First-principles data

Calculations on oxygen-site sulfur (S_O) in monoclinic hafnium oxide (space group P2_1/c, no. 14) (charge +3, spin 1/2, on the O site with 3 Hf at a mean 2.08 Å, about C1 symmetry, nucleus: Hf with 7 O at 2.09 to 2.25 Å and 1 S at 2.61 Å, 2.61 Å from the atom with the most spin) with r²SCAN on HSE06 geometries (remark: this charge is never the stable one; the isotropic part lacks core polarization) yield a ¹⁷⁷Hf isotropic hyperfine parameter a_iso of -10.1 MHz and a dipolar ¹⁷⁷Hf hyperfine coupling constant T (A∥ = a_iso + 2T) of 0.52 MHz.